Formula, Space group, Case, Method, Result
Zr2RuGe, P21/m, on the lattice of Zr2CoGe, PBEsol, lowest optical phonon at the zone centre (negative if imaginary) 92.66 cm⁻¹
CuC2NH2Br, P-1, -1.2% (010) biaxial strain, rVV10, lowest optical phonon at the zone centre (negative if imaginary) 36.75 cm⁻¹
Ba3MgO4, Cmmm, -, MACE-MPA-0 (machine-learned potential), lowest optical phonon at the zone centre (negative if imaginary) -180.6 cm⁻¹
HfTiN2S, I4mm, -, AM05, lowest optical phonon at the zone centre (negative if imaginary) 49.74 cm⁻¹
La2CoRh2Ni, C2/m, -, PBEsol, lowest optical phonon at the zone centre (negative if imaginary) 86.70 cm⁻¹
SnSi6C, P3m1, -, r2SCAN, lowest optical phonon at the zone centre (negative if imaginary) 54.05 cm⁻¹
Sc3TiZn4, P4/mmm, -, MACE-MPA-0 (machine-learned potential), lowest optical phonon at the zone centre (negative if imaginary) 82.95 cm⁻¹
WPt2Cu, Pmmm, -, r2SCAN, lowest optical phonon at the zone centre (negative if imaginary) 97.11 cm⁻¹
ZnTe, P6422, +1.2% biaxial strain in the (11-20) plane, SevenNet-0+D3(BJ) (machine-learned potential), lowest optical phonon at the zone centre (negative if imaginary) 33.98 cm⁻¹
Al4Te3SeAt4, P1, -, HSE06+D3, lowest optical phonon at the zone centre (negative if imaginary) 20.06 cm⁻¹
Hf2Al, P-62m, -, PET-MAD-S 1.6 (machine-learned potential), lowest optical phonon at the zone centre (negative if imaginary) 79.09 cm⁻¹
Pd3Au, I4/mmm, -2.25% (100) biaxial strain, HSE12, lowest optical phonon at the zone centre (negative if imaginary) 112.2 cm⁻¹
Pb2ZnSnTe4, R-3m, -, LDA, lowest optical phonon at the zone centre (negative if imaginary) -31.41 cm⁻¹
B2GaAl2N5, I-4m2, -, PBEsol, lowest optical phonon at the zone centre (negative if imaginary) 164.1 cm⁻¹; mean electronic relative permittivity 5.058; long-wavelength refractive index (mean over directions) 2.249; birefringence (extraordinary less ordinary index) 0.003
KLiCu2Br4, I222, "+1% strain along [010], no Poisson relaxation", PBEsol, lowest optical phonon at the zone centre (negative if imaginary) 28.45 cm⁻¹
InGa3P3As, Amm2, +0.5% uniaxial deformation along [001], MACE-MPA-0+D3(BJ) (machine-learned potential), lowest optical phonon at the zone centre (negative if imaginary) 63.22 cm⁻¹
ZnLa2VO6, R-3, -, PET-OMat-S (machine-learned potential), lowest optical phonon at the zone centre (negative if imaginary) -128.9 cm⁻¹
Sc2C, P-3m1, -, PBEsol, lowest optical phonon at the zone centre (negative if imaginary) 210.9 cm⁻¹
CdHgMn2Te4, P3m1, lattice fixed to that of CdHgZn2Te4, HSE06, lowest optical phonon at the zone centre (negative if imaginary) 19.14 cm⁻¹
Pd4GeSi, P4/mmm, -, MACE-MPA-0 (machine-learned potential), lowest optical phonon at the zone centre (negative if imaginary) 97.32 cm⁻¹
Mg2CuAlSe4, I-42m, -, PBEsol+D3, lowest optical phonon at the zone centre (negative if imaginary) 54.18 cm⁻¹
Ba2IrCu, R3m, under 2 GPa pressure, HSE06, lowest optical phonon at the zone centre (negative if imaginary) 59.85 cm⁻¹
L12 FePd3, -, +4.5% (110) biaxial strain, SevenNet-l3i5 (machine-learned potential), lowest optical phonon at the zone centre (negative if imaginary) 61.72 cm⁻¹
Mg2CdZn2O5, I-4m2, -, MACE-MPA-0 (machine-learned potential), lowest optical phonon at the zone centre (negative if imaginary) 65.41 cm⁻¹
Zr2PbGeS6Se2, Cm, +1% (100) biaxial strain, PET-MAD-S 1.6+D3(BJ) (machine-learned potential), lowest optical phonon at the zone centre (negative if imaginary) 30.34 cm⁻¹
La4PAsBiSb, P2/m, -, MACE-MPA-0 (machine-learned potential), lowest optical phonon at the zone centre (negative if imaginary) 56.10 cm⁻¹
Ta5Ni, C2/m, -, r2SCAN, lowest optical phonon at the zone centre (negative if imaginary) 102.2 cm⁻¹
CoNiCuSn2, P3m1, on the lattice of CoNiCuAl2, r2SCAN, lowest optical phonon at the zone centre (negative if imaginary) 137.0 cm⁻¹
Pt3Au6ZnHg2, Cmm2, -2% (100) biaxial strain, PBEsol, lowest optical phonon at the zone centre (negative if imaginary) 48.25 cm⁻¹
La2AlGa, Amm2, lattice fixed to that of La2AlSi, HSE06, lowest optical phonon at the zone centre (negative if imaginary) 74.68 cm⁻¹
YCo2Ge2, I4/mmm, -1.5% biaxial strain in the (001) plane, MACE-MPA-0 (machine-learned potential), lowest optical phonon at the zone centre (negative if imaginary) 103.4 cm⁻¹
GeAs4STe6, P-3m1, on the lattice of GeSb4STe6, r2SCAN+rVV10, lowest optical phonon at the zone centre (negative if imaginary) -117.3 cm⁻¹